At the RPBE level, CoAl3 [P4/mmm] (+2.4% uniaxial strain along [100]) shows a volume per atom of 15 A^3/atom. According to PBE, Pb5C3Ge2 [#160] (at 1 GPa) has a volume per atom of 23 A^3/atom. According to rigid-ion Morse (force field), ordered Sn0.5Ge0.5O2 [#65] (-0.5% biaxial strain in the (001) plane) has a volume per atom of 11 A^3/atom. According to r2SCAN, MoCrO6 [#38] (-1.5% biaxial strain in the (001) plane) has a volume per atom of 14 A^3/atom.